First-principles data

Ti2PbC (P63/mmc); DFT (r2SCAN); elongation of the equilibrium crystal shape 1; flatness of the equilibrium crystal habit 1.03; percentage area of the main crystallographic form in the equilibrium habit 36 %; average surface energy of the equilibrium crystal shape 1.512 J/m2; formation energy of a 5 nm nanoparticle -0.494 eV atom⁻¹; sphericity (Wulff construction) 0.95
W2Bi3SbO12 (P1, No. 1); r2SCAN+U; bulk modulus B_0 56 GPa
Ta2La2BaN6 (I4/mmm, No. 139), (105) face; DFT (r2SCAN); E_surf 0.9 J/m2
Mo3Ti3B4 (Amm2, No. 38), (113) face; DFT (r2SCAN); E_surf 3.2 J/m2